DFT results

AuIn3Sb4 (No. 121) by r2SCAN+SOC -> theoretical band gap 0.00 eV
Au2B2STe2Se (No. 5) by r2SCAN -> volume 20.7 Å3/atom
In5PAs2Sb2 (No. 160) by rMS-RPBEl -> density of states N(E) averaged over approximately E_F ± 0.2 eV 0.036 states/eV per atom
Ru3Ta2Hf (No. 123) by MACE-MPA-0 (machine-learned potential) (remark: without LO-TO splitting) -> ω_max(Γ) 159 cm^-1